Simulation summary

HSE06-D3(BJ)//r²SCAN+rVV10 gives the reaction SiCl4(g) → SiCl3* + Cl* (dissociative adsorption) at the two atoms of one dimer (bare Si and bare Si) on otherwise saturated Cl/Si(001)-(2×1) surface (2.36 nm² supercell) (remark: r2SCAN+rVV10 missed its lab check on barriers) an intrinsic activation energy (adsorbed state to transition state) of 0.53 eV, a saddle-point energy relative to the reactant asymptote of -0.11 eV, a reverse barrier of 2.19 eV and a maximum cumulative rise in energy from any state to a later one on the reaction profile, net of any dips of 0.53 eV.
B3LYP-D4/C-PCM predicts that the first intermediate in the aqueous cleavage of the In-O bond of In(OH)2(H2O)-OZn(OH)(H2O)2 (a cluster model of an oxide of In, Ga, Zn or Sn, such as IGZO or ITO) by H3PO4 (3 further explicit waters, etchant at 1 mol/L, a path on which the metal first binds the new group; at this point: with the bond whole and a new group other than water on the metal) has an In(central)–O(leaving) bond length of 2.108 Å.